Q: What does HSE06 (relaxed in HSE06) give for amorphous indium zinc oxide (1:5 In:Zn) with one O replaced by N (at an O site originally bonded to Zn at 1.96 Å, Zn at 1.99 Å, Zn at 2.01 Å, Zn at 2.09 Å, Fermi level at the conduction band minimum, against ½N2 and ½O2) (remark: a learned potential made the glass; not checked against measurements, and a related check on crystals missed; one site in one model)?
A: The formation energy at charge +1 is 4.97 eV, the formation energy at charge 0 is 4.58 eV and the formation energy at charge -1 is 3.87 eV.

Task: estimate the RPBE//rev-vdW-DF2 result for the reaction 2 NiCp2(g) + SiH3N(CH3)2(g) → Ni2Si(s) + 4 CpH(g) + CH3NCH2(g) (remark: this method missed its lab check, putting depositions too far uphill).
Answer: electronic energy of reaction -2.27 eV, reaction free energy ΔG(T = 200 °C, p_i = 1 bar for each gas) -3.62 eV, reaction free energy ΔG(T = 300 °C, p_i = 1 bar for each gas) -3.91 eV and reaction free energy ΔG(T = 400 °C, p_i = 1 bar for each gas) -4.19 eV

Q: What does PBEsol give for randomly placed Ir vacancies in IrSi (Pnma) (12.0 per 100 lattice sites, or 24% of the Ir sites) (remark: a cell changed shape, which a film might not allow)?
A: The typical Ir–Ir nearest-neighbor distance is 2.86 Å, the typical d_NN(Ir→Si) is 2.37 Å and the typical Si–Si nearest-neighbor distance is 2.66 Å.

Task: estimate the r2SCAN+rVV10//rev-vdW-DF2 result for AlH2Cp adsorbed on Al-terminated Al3Ta(110) (remark: the same calculation in rev-vdW-DF2 missed its lab check on binding energies).
Answer: harmonic free energy of adsorption at 10 Pa and 200 °C -1.33 eV, harmonic free energy of adsorption at 10 Pa and 300 °C -1.05 eV and harmonic free energy of adsorption at 10 Pa and 400 °C -0.76 eV

Task: estimate the r2SCAN+rVV10 result for CH₃(ads) on surface-fluorinated monoclinic-phase HfO₂(1̄11) with 18.3 F per 100 Å² (coverage 0.76 per nm², intact) (remark: not checked against measurements; the surface is metastable, as it has a lower form).
Answer: adsorption energy E_ads (negative = exothermic) -0.32 eV

Q: What does PBEsol give for the band of the antisymmetric Si-H stretch of SiH3 bonded to Si (2 modes per cell) at the reacting site after the step SiH4(g) → SiH3* + H* (at two neighbouring top atoms (bare Si and bare Si)) on otherwise H-terminated Si(111) (1.2 nm² cell) (remark: the product may have lower forms)?
A: The intensity-weighted mean harmonic frequency is 2149 cm^-1.

Q: What does PBEsol + defect scattering theory give for off-center Al on La's site in Al2La (Fd-3m) (remark: not checked against measurements)?
A: The specific residual resistivity (dilute limit) is 35.2 μΩ cm per at.%.

Q: What does PBE0-D3(BJ) give for the gas-phase reaction InMe2(dmp) + NH3 → InMe2(NH2) + NMe2Pr (dmp: 3-dimethylaminopropyl)?
A: The absolute wavenumber of the transition state's imaginary normal mode is 1419 cm^-1, the N-H distance of the breaking bond at the TS is 1.255 Å, the In-C distance of the breaking bond at the TS is 2.797 Å, the internuclear distance of the partially formed C-H bond in the activated complex is 1.476 Å and the internuclear distance of the partially formed In-N bond in the activated complex is 2.234 Å.